{"formula": "cubic Ba8FeRh4", "sg": "Pm-3m, cubic", "xc": "DFT-PBE", "E_form [eV/atom]": 0.08}
{"formula": "MoSn2Te6", "sg": "R-3", "xc": "rev-vdW-DF2", "E_form [eV/atom]": -0.11}
{"formula": "orthorhombic N2NbTa", "sg": "Pmm2, orthorhombic", "xc": "DFT-PBE", "remark": "doubtful: it includes the strain energy of another functional's geometry", "E_form [eV/atom]": -1.16}
{"formula": "ilmenite-type LiNbO3", "sg": "R-3", "experimental value": "LiNbO3 (hexagonal, R3c): formation enthalpy -1365.2 kJ/mol (298 K)", "xc": "SevenNet-0 (machine-learned potential)", "E_form [eV/atom]": -2.49}